DFT results

compound & symmetry & system & theory & remark & result \\
\hline
cubic Ni$_3$Si & Pm$\bar{3}$m, #221 & interstitial N (N$_{i}$) & RPBE + defect scattering theory & not checked against measurements; may not be converged with the cell's size & dρ_0/dc (c → 0) 49.2 μΩ cm per at.% \\
cubic RuAl & Pm$\bar{3}$m, #221 & Nb substitutional on Ru (Nb$_{Ru}$) & PBEsol + defect scattering theory & not checked against measurements; may not be converged with the cell's size & dρ_0/dc (c → 0) 7.20 μΩ cm per at.% \\
cubic Rh & Fm$\bar{3}$m, #225 & hydrogen displaced off-center from the rhodium lattice site & PBEsol + defect scattering theory & - & dρ_0/dc (c → 0) 3.41 μΩ cm per at.% \\
orthorhombic NiSi & Pnma, #62 & Cl substitutional on Si (Cl$_{Si}$) & RPBE + defect scattering theory & not checked against measurements & orientationally averaged specific residual resistivity (dilute limit) 36.2 μΩ cm per at.% \\